DFT results

compound	space group	system	theory	remark	isotropic ⁶⁹Ga hyperfine coupling a [MHz]	axial ⁶⁹Ga hyperfine coupling b (A∥ = a + 2b) [MHz]
wurtzite GaN	P63mc	S on N's site next to a vacancy of Ga, charge 0, spin 1, about C1 symmetry, nucleus: Ga with 4 N at 1.92 to 1.95 Å, 1.93 Å from the atom with the most spin	PBEsol on HSE06 geometries	the isotropic part lacks core polarization	-41.3	-0.14
monoclinic Ga2O3	-	Cd-for-Ga substitution, charge 0, spin 1/2, on the Ga site with 6 O at a mean 2.00 Å, about C1 symmetry, nucleus: Ga with 4 O at 1.82 to 1.88 Å, 1.88 Å from the atom with the most spin	HSE06	the isotropic part lacks core polarization	-60.3	1.51